Simulation summary

crystal; space group; theory; remark; top optical phonon [cm-1]
YCuOSe; P4/nmm, #129; r²SCAN; without LO-TO splitting; 529
SrYGaS4; P21/m; r²SCAN; "has imaginary modes; without LO-TO splitting"; 402
Ba₃Lu₂O₆; I4/mmm, #139; r²SCAN; without LO-TO splitting; 578
Rb₂MgH₄; Pnma, #62; r²SCAN; without LO-TO splitting; 1378
SrB₄O₇ (strontium tetraborate); Pmn2₁, #31; r²SCAN; without LO-TO splitting; 1346
Ca₂BiMnO₆; C2/m, #12; r²SCAN+U; "has imaginary modes; without LO-TO splitting"; 647
CeRu4P12; Im-3; r²SCAN; without LO-TO splitting; 421
C₈H₆CdCl₂N₄; Cmcm, #63; r²SCAN+rVV10; "has imaginary modes; without LO-TO splitting"; 3231